Simulation summary

Formula	Symmetry	System	expt.	Functional	Remark	Average electron effective mass [m0]
Na8SF6	R-3, no. 148	fixed Ag8SF6 cell	-	r2SCAN	-	0.50
C16H16N2O4	P-1, no. 2	-	-	HSE06+D3(BJ)	doubtful	3.74
Sn5Ge3O8	I4mm, no. 107	-	-	TM	-	0.29
Bi2Se3	P31c	-1% biaxial strain in the (10-10) plane	unstrained Bi2Se3 (trigonal, R-3m): electron mass 0.15 m_e (density-of-states)	r²SCAN+rVV10	-	0.24
CdBe4S3Te2	Imm2	-	-	LAK	-	0.61
C7H5P	Pc, no. 7	-0.5% [010] uniaxial strain	-	rVV10	-	2.19
CaPbMo2O8	I-4, no. 82	-	-	PBEsol	-	2.03
Ca2SiS4	P2_1/m, no. 11	-	-	MS-B86bl	-	0.70